Calculated properties

r²SCAN+rVV10 with HSE06 band edges predicts that the TiSi₂(001) [Cmcm]/scheelite-type SrZnF₄(101) interface (remark: this method failed a lab check: a barrier's change between two metals on one substrate) has an n-SBH of 1.95 eV and a p-SBH of 5.71 eV. r²SCAN with HSE06 band edges gives the LaSi₂/ZnS(001) contact (remark: this method failed a lab check: a barrier's change between two contacts on one III–V crystal; this method failed a lab check: a barrier's change between two nitrides or other such compounds on Si or Ge) an n-SBH of 0.676 eV and a p-SBH of 2.68 eV. r²SCAN with HSE06 band edges gives the PtGe₂/Si(001) contact an n-SBH of 0.720 eV and a p-SBH of 0.399 eV. r²SCAN+rVV10 with HSE06 band edges predicts that the tetragonal Pt₃Ge(101)/antifluorite Li₂O(111) interface (remark: this method failed a lab check: a barrier's change between two metals on one substrate) has an n-SBH of 3.72 eV and a p-SBH of 2.95 eV. r²SCAN+rVV10 with HSE06 band edges gives MoTe₂ monolayer supported on In(001) (remark: this method failed a lab check: a barrier's change between two contacts, against spectra) an n-SBH of 0.468 eV and a p-SBH of 0.908 eV. r²SCAN+rVV10 with HSE06 band edges predicts that the hcp Lu(101̄0)/rock-salt LiF(100) interface (remark: this method failed a lab check: a barrier's change between two metals on one substrate) has an n-SBH of 4.03 eV and a p-SBH of 7.82 eV. r²SCAN+rVV10 with HSE06 band edges predicts that the α-MoB(001)/tetragonal SnF₄(001) interface (remark: this method failed a lab check: a barrier's change between two metals on one substrate) has an n-SBH of 0.0599 eV and a p-SBH of 5.48 eV. r²SCAN+rVV10 with HSE06 band edges predicts that Fm-3m Cu(111) on P-3m1 La2O3(0001) (remark: this method failed a lab check: a barrier's change between two metals on one substrate) has an n-SBH of 1.90 eV and a p-SBH of 3.38 eV.